r2SCAN predicts that grain-boundary Co in fcc Cu, S11 (113)[1-10] symmetric tilt boundary (1 solute atom per 0.85 nm²) (remark: not checked against measurements) has a solute segregation energy at the fracture surface, lowest-energy site of both surfaces, relative to a substitutional site in bulk Cu (negative means attraction to the surface) of 0.00 eV.

r²SCAN+rVV10 predicts that the reaction Ge2H6(g) + H* → GeH3* + GeH4(g) (exchange with a surface group; the two bonds swap partners) at a surface Si atom on biaxially strained H-covered Si(001)-(2×1), ε = −3.0% (periodic surface cell, 2.22 nm²) has a TS distance between the Ge and Si atoms that become bonded of 3.12 Å, a TS distance between the Ge and H atoms that become bonded of 1.80 Å, a R(Ge-Ge) in the transition-state geometry, bond broken of 2.91 Å, a transition-state interatomic distance of the Si–H bond broken in the reaction of 2.35 Å and a νi(TS), lower bound of 831 cm^-1.

r²SCAN+rVV10 predicts that Hf0.25Zr0.75O2 in the polar orthorhombic Pca2_1 phase (zero stress, one Zr24Hf8O64 special quasirandom structure (SQS)) has an average volume per cation of 33.69 Å^3 and a mean polar shift of the anions from ideal fluorite positions of 0.288 Å.

r2SCAN predicts that Cl on O's site in amorphous In-Ga-Zn oxide (In:Ga:Zn = 1:2:1) (at an O site originally bonded to Ga at 1.95 Å, Ga at 1.98 Å, Zn at 2.03 Å, In at 2.16 Å, Fermi level at the conduction band minimum, against ½Cl2 and ½O2) (remark: a learned potential made the glass; not checked against measurements; one site in one model) has a formation energy at charge +1 of 1.42 eV.

HSE06 on r²SCAN geometries predicts that an O vacancy (charge +1; the missing O was bonded to 1 In and 2 Ga; nearest metals Ga at 1.5 Å, Ga at 1.7 Å, In at 2.4 Å, In at 3.4 Å and In at 3.7 Å) in a-InGaZnO4 (cooling rate 270 K/ps) (remark: not checked against measurements; a learned potential made the glass; this form is never the stable one in HSE06) has a second-moment width √M2 of the full In, Ga and H ESR hyperfine envelope of 60.0 mT, an RMS field spread σB of the whole In, Ga and H EPR hyperfine pattern about its center of gravity (largest single-nucleus contribution excluded) of 31.2 mT and a spin PR (fraction of the ~170-atom supercell) of 0.046.

HSE06 gives C substituting for Hf (CHf) in t-hafnia (remark: this charge state isn't settled) a closest carbon–oxygen distance, charge state +4 of 1.26 Å, a displacement of C from the lattice site in charge state +4 of 1.32 Å, a closest carbon–oxygen distance, charge state +3 of 1.26 Å, a displacement of C from the lattice site in charge state +3 of 1.32 Å, a closest carbon–oxygen distance, charge state 0 of 1.26 Å and a displacement of C from the lattice site in charge state 0 of 1.34 Å.

r²SCAN+rVV10 with HSE06 band edges gives C at an interstitial site (C_i) in hexagonal cadmium sulphide (using elemental reference phases for the atomic chemical potentials) (remark: a lower state may be missing; not checked against measurements) a formation energy with the Fermi level at midgap of 4.72 eV and a ground-state defect charge for EF − EV = Eg/2 of 1 e.

B3LYP-D4/C-PCM with 12 explicit outer waters predicts that [Co(S2O3)(H2O)5](aq) (octahedral, quartet, ligand bound by 1 S; ligand, in any protonation state: thiosulfate) has an average distance from cobalt to the sulfur donor atoms of the ligand of 2.461 Å, a mean Co–O(water) bond distance of 2.151 Å, a nHB donated to outer-shell waters of 8 and a number of HOH···solute hydrogen bonds from the outer waters of 6.

r²SCAN+rVV10 gives the reaction Mo(NtBu)2(NMe2)2 → Mo(NtBu)(NMe2)2* + NtBu* (Mo(NtBu)2(NMe2)2 = bis(tert-butylimido)bis(dimethylamido)molybdenum) at a full inhibitor layer of trimethoxy(propyl)silane (bound by Si(nPr)(OMe)3 → SiC5H13O2* + CH2O* + ½ H2; 2.0 per nm²) on bare W(110) slab (simulation cell cross-section 1.48 nm²) (remark: not checked against measurements; from a constrained structure, not a true saddle; its electronic state is in doubt) an energy of the transition state with respect to the separated reactants of 7.08 eV, a surface reaction barrier starting from the adsorbed state of 7.98 eV and a TS energy on the inhibited surface relative to that on the uninhibited surface, each at its best site of 12.26 eV.

HSE06 at r²SCAN's lattice predicts that the Al–H complex (Al_Y–H_i) in cubic yttria [No. 206] (charge +1, C1 symmetry, local vibrational mode: the highest of 6, mainly a stretch of O-H) (remark: the structure may be metastable in r2SCAN; rough, as the stretch pulls hard on its neighbours) has a harmonic wavenumber of 3408 cm^-1.

PBE0-D3(BJ) on r²SCAN+rVV10 geometries predicts that one Ne atom in amorphous Si:H at 10 at.% H concentration (cell composition H12Si108) (one cell's bottleneck, ring atoms: 8 Si, center to nearest atom of undisturbed glass: 2.29 Å, shortest contact: Ne–Si 2.47 Å) (remark: not checked against measurements; a learned potential made the glass) has an activation energy for permeation, from the gas phase to the top of the easiest path through the glass of 2.16 eV and an Ea for diffusion (highest transition state on the easiest route through the glass vs. the most stable site) of 1.81 eV.

r2SCAN gives In on Zn's site at the coherent twin boundary on (111) in ZnTe [F-43m] (a rotation twin, charge +1) (remark: not checked against measurements) a dopant segregation energy at the site closest to the fault plane, taken from the side of the polar fault with the lower dopant energy, negative values meaning segregation is favored of -0.013 eV.